First-principles data

Calculations on Fe on Ga's site with added H near the interface of Si3N4 on the polar faces of GaN (3.2 Å into the GaN from interface 1, the Ga face, (0001), of GaN against Si3N4) with HSE06 hybrid DFT (remark: one site in one model; shallow levels aren't counted; its depth differs with its charge) yield a stable charge with the Fermi level at the VBM of GaN of 1 e and a stable charge with the Fermi level at the CBM of GaN of 0.00 e.

Calculations on a Ga vacancy near the interface of SiO2 on polar GaN (6.0-Å depth in GaN relative to interface 1, (0001) (Ga-polar) GaN face adjoining SiO2, bonded to 4 N atoms) with TASK (remark: one site in one model; shallow levels aren't counted; the defect moves or rebonds away from this site) yield a stable charge with the Fermi level at the VBM of GaN of 3 e and a stable charge with the Fermi level at the CBM of GaN of -3 e.